Cr23C6 [Fm-3m]
functional: DFT (r2SCAN)
energy of formation: 0.1 eV/atom
expt.: formation enthalpy -87.2 kcal/mol (298 K)

Fe2Al3Si [Fd-3m]
functional: DFT-PBEsol
energy of formation: -0.5 eV/atom

YIrPtSi2 [P4/nmm]
functional: hybrid DFT (HSE06)
remark: doubtful: it includes the strain energy of another functional's geometry
energy of formation: -1.3 eV/atom

ReMoS$_3$Se [Cm, monoclinic], freestanding sheet, 1-layer
functional: r2SCAN+SOC
remark: doubtful: it includes the strain energy of another functional's geometry
energy of formation: -0.6 eV/atom

CaBi$_2$S$_4$ (calcium bismuth sulfide) [R-3m, rhombohedral], freestanding sheet, 1-layer
functional: r2SCAN+D3(BJ)
energy of formation: -1.0 eV/atom

BaSnS$_3$ (barium tin sulfide) [Pnma, orthorhombic]
functional: mBEEF
remark: doubtful: it includes the strain energy of another functional's geometry
energy of formation: -1.2 eV/atom

BaAsF [C2/m, monoclinic]
functional: DFT (r2SCAN)
energy of formation: -2.5 eV/atom

Mn-Ni compound Mn$_3$Ni [P6$_3$/mmc, hexagonal]
functional: DFT (LDA)
remark: doubtful: it includes the strain energy of another functional's geometry
energy of formation: -0.1 eV/atom

PtCo3Rh2Al6 [Amm2]
functional: DFT-PBEsol
energy of formation: -0.8 eV/atom

BaAu3Si [R3m]
functional: hybrid DFT (HSE06)
remark: doubtful: it includes the strain energy of another functional's geometry
energy of formation: -0.5 eV/atom

Co6NiCu3 [P3m1]
functional: DFT (r2SCAN)
energy of formation: 0.1 eV/atom

Ra2SrPtO6 [Fm-3m]
functional: mBEEF
remark: doubtful: it includes the strain energy of another functional's geometry
energy of formation: -2.1 eV/atom

ordered SrPdSi$_{1.5}$Ge$_{1.5}$ [C2, monoclinic]
functional: DFT (LDA)
remark: doubtful: it includes the strain energy of another functional's geometry
energy of formation: -0.6 eV/atom

TiCu$_4$SiSe$_2$Te$_4$ [Cm, monoclinic]
functional: MACE-MPA-0 (machine-learned potential)
energy of formation: -0.2 eV/atom

ordered Pt$_2$CuIn$_{0.5}$Ga$_{0.5}$ [I4/mmm, tetragonal]
functional: DFT-PBEsol
energy of formation: -0.4 eV/atom

ordered P$_2$Se$_{2.75}$S$_{0.25}$ [P1, triclinic]
functional: PET-OMat-S+D3(BJ) (machine-learned potential)
remark: doubtful: it relaxed to a cell whose proportions differ from the given one's by over 8%
energy of formation: 0.0 eV/atom

ordered Co$_3$Si$_{1.5}$Ge$_{0.5}$ [Cm, monoclinic]
functional: MACE-MPA-0 (machine-learned potential)
energy of formation: -0.3 eV/atom

La-Ir-Ni compound LaIrNi$_2$ [R3m, rhombohedral]
functional: hybrid DFT (HSE06)
remark: doubtful: it includes the strain energy of another functional's geometry
energy of formation: -0.3 eV/atom

CaZn$_3$Ge$_2$ (calcium zinc germanide) [C2/m, monoclinic]
functional: DFT (r2SCAN)
energy of formation: -0.3 eV/atom

Hf-Ir-Au-Al compound Hf$_3$IrAu$_2$Al$_3$ [P-62m, hexagonal]
functional: hybrid DFT (HSE06)
remark: doubtful: it includes the strain energy of another functional's geometry
energy of formation: -0.8 eV/atom

chromium selenide bromide [P3m1, trigonal], freestanding sheet, 1-layer
functional: DFT (LDA)
energy of formation: -0.6 eV/atom

Co3Ag [P-6m2]
functional: hybrid DFT (HSE06)
remark: doubtful: it includes the strain energy of another functional's geometry
energy of formation: 0.2 eV/atom

ordered Ta$_{0.5}$Nb$_{0.5}$W [Fm-3m, cubic]
functional: r2SCAN+SOC
energy of formation: -0.1 eV/atom

Hf-Au-Al compound Hf$_3$Au$_2$Al [Fd-3m, cubic]
functional: DFT-PBEsol
energy of formation: -0.5 eV/atom

Sn$_{14}$SiC [I-42m, tetragonal]
functional: PET-OMat-S (machine-learned potential)
energy of formation: 0.2 eV/atom

Y$_2$Nb$_3$C$_4$ (yttrium niobium carbide) [C2/m, monoclinic]
functional: r2SCAN+SOC
remark: doubtful: it includes the strain energy of another functional's geometry
energy of formation: -0.7 eV/atom

Cs2TaBr4I2 [I4/mmm, #139]
functional: DFT (LDA)
energy of formation: -1.5 eV/atom

Mg-Pd-Ga compound MgPd$_6$Ga$_8$ [R-3, rhombohedral]
functional: DFT (r2SCAN)
energy of formation: -0.6 eV/atom

VTl$_2$Cl$_3$F$_3$ [Fmm2, orthorhombic]
functional: SCAN+rVV10
remark: doubtful: it includes the strain energy of another functional's geometry
energy of formation: -2.0 eV/atom

Hf2ZrTl6Ga3 [Fmmm]
functional: DFT (r2SCAN)
energy of formation: 0.0 eV/atom

Au-Pd-Sn compound Au$_2$Pd$_3$Sn$_2$ [C2/m, monoclinic]
functional: OFR2
remark: doubtful: it includes the strain energy of another functional's geometry
energy of formation: -0.3 eV/atom

Y2PdGe2 [P4/mbm]
functional: optB88-vdW
remark: doubtful: it includes the strain energy of another functional's geometry
energy of formation: -0.9 eV/atom